First-principles data

formula & symmetry & case & theory & result \\
\hline
Hf2TaS3Se3 & R3 & sheet, 2 layers & r2SCAN+D3(BJ) & energy of cleavage 0.41 J m-2 \\
CsLaTe2 & R3m & point defect S_Te (site 1 of 2), on 1 of 14 sublattice sites & PBE0 & theoretical widest band gap in the vicinity of the Fermi level 3.198 eV; theoretical HOMO-LUMO energy gap ΔEHL 3.198 eV \\